Computed values

Within AM05, Ba4 O12 Ru3 Ti1 [R-3m, No. 166] (remark: doubtful: it includes the strain energy of another functional's geometry) is found to have a formation energy of -2.29 eV/atom.
Within HSE06, Al2 As3 In4 Sb3 [P3m1, No. 156] (remark: doubtful: it includes the strain energy of another functional's geometry) is found to have a formation energy of -0.30 eV/atom.
Within optPBE-vdW, Al1 N1 Se1 Zn1 [R3m, No. 160] is found to have a formation energy of -0.65 eV/atom.
Within rev-vdW-DF2, Ba1 O2 Sn1 [Pmmn, No. 59] is found to have a formation energy of -2.13 eV/atom.
Within r2SCAN, Bi1 Pb1 Rb1 [P63mc, No. 186] is found to have a formation energy of -0.38 eV/atom.
Ti3Cu2NiGa2Al [Amm2] was studied in PBEsol, where its formation energy equals -0.42 eV/atom.
In5PAs4 [R-3m] was studied in PET-OMAD-S (machine-learned potential), where its formation energy equals -0.05 eV/atom.
Within optB88-vdW, Co1 Mg5 S6 [C2/m, No. 12] (remark: doubtful: it includes the strain energy of another functional's geometry) is found to have a formation energy of -1.40 eV/atom.
Within r2SCAN, Mg3Al3Si2TaO14 [P321] is found to have a formation energy of -3.10 eV/atom.
Within PET-OMat-S (machine-learned potential), H6 Ni1 Pb1 [R-3m, No. 166] is found to have a formation energy of 0.21 eV/atom.
Within SevenNet-0 (machine-learned potential), Fe4 Mg1 Ti3 [R-3m, No. 166] is found to have a formation energy of -0.29 eV/atom.
Within HSE06, Al4 N1 P2 Sb1 [Amm2, No. 38] (remark: doubtful: it includes the strain energy of another functional's geometry) is found to have a formation energy of -0.43 eV/atom.
Cl6 Li2 Te1 [P-31c, No. 163] was studied in r2SCAN+D3(BJ), where its formation energy equals -1.37 eV/atom.
C2 N1 Zr6 [P-31m, No. 162] was studied in PBEsol, where its formation energy equals -0.88 eV/atom.
Within PBEsol, Fe1 Pb1 Sn1 [Ima2, No. 46] is found to have a formation energy of 0.14 eV/atom.
Within r2SCAN, Ga3Al2P4As [R3m] is found to have a formation energy of -0.59 eV/atom.